scalar-relativistic PBE0 predicts that a single gas-phase pair of neutral Zn and Rh atoms (lowest potential curve found, separated-atom asymptote set to zero) (remark: not checked against measurements) has a pair interaction energy at an interatomic distance of 0.3 Å of 8504.7 eV, a pair interaction energy at an interatomic distance of 0.35 Å of 5709.1 eV, a pair interaction energy at an interatomic distance of 0.4 Å of 3953.8 eV, a pair interaction energy at an interatomic distance of 0.45 Å of 2843.6 eV, a pair interaction energy at an interatomic distance of 0.5 Å of 2073.4 eV and a pair interaction energy at an interatomic distance of 0.6 Å of 1079.3 eV.